Simulation summary

- H diffusion along the coincidence interface of Ru(0001) with N-terminated WC-type TaN(0001), commensurate 16:13 interface supercell, rotated 13.9°, TaN strained 2.2%/2.2%: RPBE (remark: the same calculation in r2SCAN missed its lab check; an idealized interface) interstitial H migration energy along [21̄1̄0] 0.62 eV, interstitial H migration energy along [011̄0] 0.62 eV